DFT results

formula & symmetry & functional & result \\
\hline
C$_4$H$_2$Cl$_2$N$_4$O$_2$ & C2/c & DFT-HSE06 & computed energy band gap 3.5 eV \\
Hf$_3$Nb$_2$Ga$_3$ & P6$_3$/mcm & DFT-r2SCAN & imaginary part of the interband dielectric function at 3 eV 13; imaginary part of the interband dielectric function at 5 eV 9.6 \\
TiNb$_5$C$_6$ & C2/m & DFT-r2SCAN & wavelength of the dip in R(λ) 500 nm; R at the reflectance dip 34 % \\
NiHf3S6 & R-3 & DFT-r2SCAN & volume per atom 19 Å^3/atom \\
Na$_2$Ag$_3$OsO$_6$ & C2/m & DFT-r2SCAN & per-atom electron population of the occupied Ag(4d) states 9.7; mean energy of the filled silver 4d states measured from the valence band edge -3.61 eV; per-atom electron population of the occupied Os(5d) states 4.8; mean energy of the filled osmium 5d states measured from the valence band edge -6.09 eV; per-atom electron population of the occupied O(2p) states 4.9; mean energy of the filled oxygen 2p states measured from the valence band edge -3.64 eV \\
Bi2ZnCoO6 & R3 & r²SCAN+U & per-atom electron population of the occupied Co(3d) states 7.1; mean energy of the filled cobalt 3d states measured from the valence band edge -2.59 eV; per-atom electron population of the occupied O(2p) states 5.0; mean energy of the filled oxygen 2p states measured from the valence band edge -3.14 eV \\
Sc$_2$ZrAg & P4/mmm & DFT-r2SCAN & zz component of the Sc electric-field-gradient tensor in its principal axis system -0.46 ×10²¹ V/m²; EFG asymmetry parameter η at the Sc site 0.00; size of the Sc NMR quadrupolar coupling C$_Q$ 2.44 MHz; highest NQR transition frequency for Sc 0.522 MHz; zz component of the Zr electric-field-gradient tensor in its principal axis system 1.12 ×10²¹ V/m²; EFG asymmetry parameter η at the Zr site 0.00 \\
RbLi6(BO3)2F & Pnma, orthorhombic & DFT-r2SCAN & shear modulus G 29.6 GPa; E 75.4 GPa; Poisson's ratio (μ) 0.27; density ρ 2.56 g cm⁻³; bulk modulus under hydrostatic loading 53.4 GPa; A$_U$ 1.3 \\